DFT results

1. tetragonal Pt5PdZn4 (space group No. 123): r²SCAN a-axis length 2.827 Å, c 17.96 Å, mass per unit volume 15.54 g/cc, nearest-neighbor distance averaged over all atoms 2.662 Å, shortest interatomic distance 2.627 Å
2. hexagonal K3Bi (space group No. 194), (0001) face, thickness t = 10.9 Å: r²SCAN conduction band minimum below the vacuum level 1.80 eV
3. NaAg4Cl5 (space group I4/mmm): r²SCAN harmonic mean of the directional hole effective masses 0.815 m0
4. Ag2FeSiS4 (space group Pc): r²SCAN calculated largest E_g near the Fermi energy 0.624 eV, calculated E_gap (HOMO-LUMO) 0.624 eV